Calculated properties

WC gives a (100)-oriented surface of Pd8Rh in #139 (d_slab = 8.2 Å) a DOS near EF (about ±0.2 eV) of 2.422 states/eV per atom.
hybrid DFT (HSE06) predicts that the Zn_Ti defect (11-fold site) in omega-phase Ti (1 in every 36 substituted) has an energy of substitution of 0.2 eV.